Simulation summary

Within r2SCAN+rVV10, MnFeTe4 (C2/m) is found to have an absolute local spin moment on Mn including SOC of 3.65 Bohr magnetons and a total spin magnetic moment with spin-orbit coupling of 3.36 μB per formula unit.
Within DFT-r2SCAN, LaPtAuSi₂ (P4/nmm) is found to have a calculated band gap including spin-orbit coupling of 0.00 eV.
Within DFT-HSE06, Na₆BaO₄ (P4₂/nmc) is found to have a calculated E_g^dir of 3.19 eV and a calculated band gap including spin-orbit coupling of 3.05 eV.
V₃Rh₃Pt₂ (Pmmm) was studied in DFT-r2SCAN, where its bulk modulus K equals 221 GPa.
Within r2SCAN+rVV10 shifted to the HSE06 gap, C₁₂H₂₀F₂GeN₂O₂ (C2/c) is found to have a static refractive index n(0) of 1.63, an ε_∞ of 2.66, a refractive index n (λ = 589 nm) of 1.65, a static electronic birefringence of 0.121, a Δn(589 nm) of 0.132 and a reciprocal dispersive power of 55.
Within DFT-r2SCAN, Sr₂Mg₁₅Zn₂ (R3̄m) (remark: metallic, and in good metals electrons carry most of the heat) is found to have a B/G ratio of 1.63, a longitudinal acoustic velocity of 5.18 km s⁻¹, a transverse sound velocity of 3.01 km s⁻¹, a Debye sound velocity v_D of 3.34 km s⁻¹, a Debye temperature θ_D of 341 K and a theoretical minimum κ_L of 0.73 W/(m K).
Zr6NiC4 (Cmcm) was studied in DFT-r2SCAN, where its real permittivity ε′ at 633 nm equals 3.7 and its imaginary part of the dielectric constant at a wavelength of 633 nm equals 13.
HfVInC (P6₃mc) was studied in DFT-r2SCAN, where its 5d-projected electron count per Hf site in the occupied bands equals 3.0, its 3d-projected electron count per V site in the occupied bands equals 3.8, its E_F-referenced center of mass of the occupied V 3d partial DOS equals -2.22 eV, its 5s-projected electron count per In site in the occupied bands equals 1.1, its E_F-referenced center of mass of the occupied In 5s partial DOS equals -5.73 eV and its 5p-projected electron count per In site in the occupied bands equals 2.3.
Within r2SCAN shifted to the HSE06 gap + SOC, K₂Bi(CO₃)(PO₄) (P2₁/m) is found to have an absorption threshold for vertical transitions at α = 1 μm⁻¹ of 4.56 eV, a calculated blueshift of the absorption onset from the bandgap of 0.06 eV, an absorption threshold for vertical transitions at α = 10 μm⁻¹ of 4.56 eV, an absorption coefficient at 589 nm from direct transitions of 0.00 per μm and a maximum theoretical PV efficiency for a 0.5-micrometer-thick absorber (direct absorption only) of 0.0 %.
Within DFT-r2SCAN, BaRuZn2Ge (P4/mmm) is found to have an EFG tensor eigenvalue V_zz for Ba of -0.69 ×10²¹ V/m², an electric field gradient asymmetry η at the barium nucleus of 0.00, a Ba quadrupolar coupling constant C_Q (absolute value) of 3.92 MHz, a highest pure quadrupole resonance frequency of barium of 1.96 MHz, an EFG tensor eigenvalue V_zz for Ru of 1.16 ×10²¹ V/m² and an electric field gradient asymmetry η at the ruthenium nucleus of 0.00.
Within r2SCAN+U, Ca₂Fe₂₂O₃₃ (P1) is found to have a 3d-projected electron count per Fe site in the occupied bands of 5.8, a Fe 3d-band center vs. VBM (occupied states) of -6.33 eV, a 2p-projected electron count per O site in the occupied bands of 5.2 and an O 2p-band center vs. VBM (occupied states) of -4.34 eV.
Within DFT-r2SCAN, YZr₁₁ (P6/mmm) is found to have an EFG tensor eigenvalue V_zz for Y of 8.51 ×10²¹ V/m² and an electric field gradient asymmetry η at the yttrium nucleus of 0.00.
ZrNi6Si4 (P-6m2) was studied in DFT-r2SCAN, where its average interband dielectric loss factor ε″ over the 800–2500 nm band equals 30.
W₃MoSe₄S₄ (P3m1) was studied in r2SCAN+rVV10, where its density of states effective mass for electrons equals 1.5 m₀, its N_c at room temperature equals 4.6e+19 cm^-3, its energy separation to the next conduction band equals 0.00 eV, its effective mass (holes) equals 0.88 m₀, its effective hole mass for density of states calculations equals 0.80 m₀ and its hole effective density of states (Nv) at room temperature equals 1.8e+19 cm^-3.
Within DFT-r2SCAN, ScZr₆Zn (Amm2) is found to have a 3d-projected electron count per Sc site in the occupied bands of 1.8, an E_F-referenced center of mass of the occupied Sc 3d partial DOS of -1.13 eV, a 4d-projected electron count per Zr site in the occupied bands of 3.2, an E_F-referenced center of mass of the occupied Zr 4d partial DOS of -1.36 eV, a 3d-projected electron count per Zn site in the occupied bands of 9.9 and an E_F-referenced center of mass of the occupied Zn 3d partial DOS of -7.04 eV.
Within DFT-r2SCAN, Pt₃Ag₂Au (P3̄m1) is found to have a DOS at E_F of 0.40 per eV per atom.